Calculated properties

According to optB88-vdW//rev-vdW-DF2, Co(CH₂CHCH₂)(CO) on Co/Si-terminated CoSi₂(110) (remark: the same calculation in rev-vdW-DF2 missed its lab check) has a formation energy referenced to solid Co and gas-phase CH₄, H₂O and H₂ of 3.43 eV.
According to HSE06 hybrid DFT, O_i in a-In-Ga-O (In:Ga = 1:5) (at a site where it rests at charge 0 as a peroxide ion, with O bonded to Ga at 1.97 Å, Ga at 2.01 Å, and O bonded to Ga at 1.95 Å, In at 2.23 Å, Fermi level at the conduction band minimum, against ½O2) (remark: a learned potential made the glass; not checked against measurements, and a related check on crystals missed; one site in one model) has a charged-state formation energy (q = 0) of 0.91 eV and a charged-state formation energy (q = -2) of -1.23 eV.
At the optB88-vdW//rev-vdW-DF2 level, CH3CC adsorbed on Si-terminated NiSi2(111) (remark: the same calculation in rev-vdW-DF2 missed its lab check) shows a ΔE_f [CH₄(g)/H₂(g) reference] of 4.00 eV.
According to RPBE//rev-vdW-DF2, CH2C adsorbed on Mo(110) (remark: the same calculation in rev-vdW-DF2 missed its lab check; some starts fell apart, so it may be short-lived) has a ΔE_f [CH₄(g)/H₂(g) reference] of 2.01 eV.
At the optB88-vdW//rev-vdW-DF2 level, CH2C(O)CCO adsorbed on Ir(211) (remark: the same calculation in rev-vdW-DF2 missed its lab check) shows a formation energy (gas-phase references: CH₄, H₂O, H₂) of 4.46 eV.
According to HISS, As on Ga's site near the interface of Al2O3 on As-terminated In0.5Ga0.5As(001) (2.2 Å into the In0.5Ga0.5As from interface 2, the lower As-terminated (001) face of In0.5Ga0.5As against Al2O3, at a site bonded to 4 As, Fermi level at the VBM of In0.5Ga0.5As, against grey As and α-Ga) (remark: one site in one model; a hybrid's energy for a metal is a doubtful reference; not checked against measurements) has a ΔH_f (q = +1) of 1.12 eV and a ΔH_f (q = 0) of 1.58 eV.
According to HSE06 hybrid DFT, N on O's site in amorphous In-Ga-Zn oxide (In:Ga:Zn = 1:3:2) (mean over 4 sites with 2 Ga + 1 Zn around the defect's anion, Fermi level at the conduction band minimum, against ½N2 and ½O2) (remark: a learned potential made the glass; not checked against measurements, and a related check on crystals missed; a single hole may be bound too weakly) has a charged-state formation energy (q = 0) of 4.63 eV.
At the r2SCAN+rVV10//rev-vdW-DF2 level, CHCHCHCHCHC adsorbed on Si-terminated C49-TiSi2(021) (axes a < c < b) (remark: the same calculation in rev-vdW-DF2 missed its lab check) shows a ΔE_f [CH₄(g)/H₂(g) reference] of 7.02 eV.
At the optB88-vdW//rev-vdW-DF2 level, AlCl₃I on Al/Sc-terminated Al₃Sc(111) (remark: the same calculation in rev-vdW-DF2 missed its lab check) shows a formation energy referenced to solid Al and gas-phase HCl, HI and H₂ of -6.49 eV.
At the rev-vdW-DF2 level, Rh(acac)2* on the Rh(211) surface (acac: acetylacetonate) (remark: this method missed its lab check) shows a formation energy referenced to solid Rh and gas-phase CH₄, H₂O and H₂ of 8.01 eV.
According to HSE06 hybrid DFT, interstitial F in amorphous Ga-Zn oxide (Ga:Zn = 1:5) (at a site where it rests at charge -1 as a fluoride ion, with F bonded to Zn at 1.98 Å, Zn at 2.05 Å, Fermi level at the conduction band minimum, against ½F2) (remark: a learned potential made the glass; not checked against measurements; one site in one model) has a charged-state formation energy (q = -1) of -3.59 eV.
According to HSE06 hybrid DFT, H_i in a-Ga-Zn-O (Ga:Zn = 1:1) (mean over 4 sites with 3 Zn around the hydroxyl's O, Fermi level at the conduction band minimum, against ½H2) (remark: a learned potential made the glass; not checked against measurements) has a charged-state formation energy (q = +1) of -0.32 eV.
At the r2SCAN meta-GGA level, substitutional N on the O site in amorphous Ga-Zn-O (Ga:Zn = 5:1) (O site with O–Ga bonds of 1.83, 1.86 and 1.93 Å before defect formation, ε_F at the CBM, μ = ½E(N₂) and ½E(O₂)) (remark: a learned potential made the glass; not checked against measurements, and a related check on crystals missed; one site in one model) shows a charged-state formation energy (q = +1) of 5.72 eV.
According to r2SCAN meta-GGA, O-vacancy defect near the interface of an amorphous Al₂O₃ film on amorphous In₃GaZn₂O₈ (z = 0.4 Å into a-Al₂O₃ (z = 0 at interface 1), bonding neighbors: 3 Al, E_F = 0 at the a-In₃GaZn₂O₈ VBM, O₂ molecules as chemical potential reference) (remark: one site in one model; not converged with the cell's size; a lower structure may be missing; not checked against measurements) has a ΔH_f (q = +2) of 0.19 eV.
According to HSE06 hybrid DFT, substitutional F on the O site in amorphous In-Ga-O (In:Ga = 3:1) (mean over 3 sites with 3 In around the defect's anion, Fermi level at the conduction band minimum, against ½F2 and ½O2) (remark: a learned potential made the glass; not checked against measurements; some sites trap no further electrons) has a charged-state formation energy (q = +1) of -1.43 eV.
According to DD-PBE0, interstitial O in amorphous InGaZnO4 (at a site where it rests at charge 0 as a peroxide ion, with O bonded to Ga at 2.00 Å, Zn at 2.28 Å, and O bonded to Ga at 1.93 Å, Zn at 2.14 Å, In at 2.43 Å, Fermi level at the conduction band minimum, against ½O2) (remark: a learned potential made the glass; not checked against measurements, and a related check on crystals missed; a single hole may be bound too weakly; one site in one model; a lower form of another sort isn't counted) has a charged-state formation energy (q = -1) of 0.23 eV.